sapphire (aluminum(III) oxide), substitutional mercury impurity at the aluminum site (Hg_Al), charge +1, spin 1, about C3 symmetry, nucleus: O with 3 Al at 1.84 to 1.97 Å and 1 Hg at 2.06 Å, 2.06 Å from the atom with the most spin, mean of 3 alike | PBEsol on HSE06 geometries | ¹⁷O A_iso -13.7 MHz | anisotropic part b of the ¹⁷O hyperfine interaction (A∥ = a_iso + 2b) -17.2 MHz | CQ(¹⁷O) -5.33 MHz | net unpaired spin inside the atomic Voronoi polyhedron 0.199 electrons
HfZrO4 (Pc), F on O's site next to Sc on Hf's site, polar orthorhombic phase, Hf and Zr in alternate (001) planes, charge +1, spin 1/2, on the O site with 2 Hf and 1 Zr at a mean 2.11 Å, about C1 symmetry, nucleus: O with 2 Zr at 2.06 to 2.15 Å and 1 Hf at 2.13 Å, 2.68 Å from the atom with the most spin | DD-PBE0 on HSE06 geometries (remark: a lower, rearranged state exists) | ¹⁷O A_iso -5.26 MHz | anisotropic part b of the ¹⁷O hyperfine interaction (A∥ = a_iso + 2b) -7.26 MHz | CQ(¹⁷O) 0.87 MHz | net unpaired spin inside the atomic Voronoi polyhedron 0.041 electrons
monoclinic HfO2 (P21/c), Si on Hf's site next to Sn on Hf's site, charge +1, spin 1/2, about C1 symmetry, nucleus: O with 1 Si at 1.67 Å and 2 Hf at 2.21 to 2.76 Å, 2.14 Å from the atom with the most spin | PBEsol on HSE06 geometries | ¹⁷O A_iso -45.6 MHz | anisotropic part b of the ¹⁷O hyperfine interaction (A∥ = a_iso + 2b) -54.1 MHz | CQ(¹⁷O) 5.43 MHz | net unpaired spin inside the atomic Voronoi polyhedron 0.339 electrons
wurtzite zinc monoxide (P63mc), substitutional palladium impurity at the zinc site (Pd_Zn), charge +2, spin 1, about C3v symmetry, nucleus: O with 3 Zn at 2.00 to 2.01 Å and 1 Pd at 2.01 Å, 2.01 Å from the atom with the most spin | DD-PBE0 on HSE06 geometries | ¹⁷O A_iso -0.54 MHz | anisotropic part b of the ¹⁷O hyperfine interaction (A∥ = a_iso + 2b) 1.69 MHz | CQ(¹⁷O) -5.13 MHz | net unpaired spin inside the atomic Voronoi polyhedron -0.023 electrons
zinc-blende gallium monoarsenide (F-43m), oxygen-sulfur pair (O_As–S_As), charge +1, spin 1/2, about Cs symmetry, nucleus: O with 3 Ga at 2.01 Å, part of the defect, 3.01 Å from the atom with the most spin | HSE06 (remark: this charge is never the stable one) | ¹⁷O A_iso -84.7 MHz | anisotropic part b of the ¹⁷O hyperfine interaction (A∥ = a_iso + 2b) -6.92 MHz | CQ(¹⁷O) 7.00 MHz | asymmetry parameter η 0.01 | net unpaired spin inside the atomic Voronoi polyhedron 0.077 electrons | spin-up minus spin-down s occupation in the atom's PAW sphere 0.009 electrons
beta-gallium sesquioxide, substitutional iridium impurity at the gallium site (Ir_Ga), charge +2, spin 1, on the Ga site with 6 O at a mean 2.00 Å, about Cs symmetry, nucleus: O with 1 Ir at 1.91 Å and 2 Ga at 1.92 Å, 1.91 Å from the atom with the most spin | PBEsol on HSE06 geometries | ¹⁷O A_iso -5.74 MHz | anisotropic part b of the ¹⁷O hyperfine interaction (A∥ = a_iso + 2b) -12.3 MHz | CQ(¹⁷O) 4.91 MHz | net unpaired spin inside the atomic Voronoi polyhedron 0.217 electrons
argutite (germanium(IV) oxide), substitutional arsenic impurity at the germanium site (As_Ge), charge 0, spin 1/2, about D2h symmetry, nucleus: O with 3 Ge at 1.88 to 1.89 Å, 4.35 Å from the atom with the most spin, mean of 2 alike | HSE06 (remark: this charge is never the stable one) | ¹⁷O A_iso -18.5 MHz | anisotropic part b of the ¹⁷O hyperfine interaction (A∥ = a_iso + 2b) -1.73 MHz | CQ(¹⁷O) 7.97 MHz | asymmetry parameter η 0.05 | net unpaired spin inside the atomic Voronoi polyhedron 0.011 electrons | spin-up minus spin-down s occupation in the atom's PAW sphere 0.002 electrons
rock-salt magnesium monoxide, boron-titanium pair (B_Mg–Ti_Mg), charge +2, spin 1/2, about C1 symmetry, nucleus: O with 1 Ti at 2.09 Å and 5 Mg at 2.11 to 2.12 Å, 2.09 Å from the atom with the most spin | PBEsol on HSE06 geometries | ¹⁷O A_iso 2.19 MHz | anisotropic part b of the ¹⁷O hyperfine interaction (A∥ = a_iso + 2b) -4.38 MHz | CQ(¹⁷O) 0.90 MHz | net unpaired spin inside the atomic Voronoi polyhedron 0.033 electrons